Calculated properties

r2SCAN+SOC run on Sc4Sb3Se [Cmmm], Nb substituting for Sb (site 1 of 2), 1 in 12 (remark: doubtful: it includes the strain energy of another functional's geometry) finished: substitution energy E_sub = 4.6 eV
HSE06 run on ZrSnTeS3, P_S (site 1 of 3) in a sheet, 1 of 18 replaced (remark: doubtful: it includes the strain energy of another functional's geometry) finished: substitution energy E_sub = 2.0 eV
OFR2 run on MgIr2In [Fm-3m], Cd substituting for Mg, 1 in 8 (remark: doubtful: it includes the strain energy of another functional's geometry) finished: substitution energy E_sub = 1.3 eV
SCAN+rVV10 run on barium nickel trioxide [P6_3mc], As_Ni, 1 of 6 replaced (remark: doubtful: it includes the strain energy of another functional's geometry) finished: substitution energy E_sub = -1.0 eV
PBEsol run on Sr4IrO6 [R-3c], Ni substituting for Ir, 1 in 4 finished: substitution energy E_sub = 0.3 eV
PBEsol run on NiAs-type TiSe [P63/mmc], Te substituting for Se, 1 in 18 finished: substitution energy E_sub = 1.3 eV
PBEsol run on LaPtPdGa2 [Cmme], Ag substituting for Pt, 1 in 6 finished: substitution energy E_sub = 1.6 eV
r2SCAN+rVV10 run on scandium thiophosphate, Sn_Sc in a sheet, 1 of 6 replaced (remark: doubtful: it includes the strain energy of another functional's geometry) finished: substitution energy E_sub = 5.0 eV
PBEsol run on RbSb [P2_1/c], Si_Sb (8-fold site), 1 of 16 replaced finished: substitution energy E_sub = 1.4 eV
r2SCAN run on Rb2PtH6 [Fm-3m], Sr_Rb, 1 of 16 replaced finished: substitution energy E_sub = 0.2 eV
r2SCAN+SOC run on ordered Ba0.5Ca0.5S [P6_3/mmc], Pb_Ca, 1 of 8 replaced finished: substitution energy E_sub = 3.8 eV
HSE06 run on Y3RhSi3 [P-1], Pt_Rh, 1 of 4 replaced finished: substitution energy E_sub = -0.1 eV
PBEsol run on In4Ga2AsSb5 [P3m1], Pb_In (site 2 of 4), 1 of 12 replaced (remark: doubtful) finished: substitution energy E_sub = 0.8 eV
OFR2 run on RuSn2 [I4/mcm], Pt_Sn, 1 of 16 replaced (remark: doubtful: it includes the strain energy of another functional's geometry) finished: substitution energy E_sub = 0.7 eV
LDA run on Mg2Cu3Ge [P6_3/mmc], Li_Mg, 1 of 12 replaced (remark: doubtful: it includes the strain energy of another functional's geometry) finished: substitution energy E_sub = 0.0 eV
PBEsol run on Hf2ZrSiC4 [P3m1], B_Si, 1 of 4 replaced finished: substitution energy E_sub = 2.1 eV